DFT results

Crystal & Symmetry & Theory & Mixing energy relative to Ga$_6$NP$_2$As$_3$ and Al$_6$NP$_2$As$_3$ in the Cm structure [meV/atom] \\
\hline
Al$_4$As$_3$Ga$_2$NP$_2$ & No. 8 & GFN1-xTB (tight binding) & -29.21 \\
AlAs$_3$Ga$_5$NP$_2$ & No. 8 & GFN1-xTB (tight binding) & -28.96 \\